SOGGA11 predicts that VCr₂CoRh₄ [No. 139] (at 6 GPa) has a calculated bandgap energy of 0.00 eV.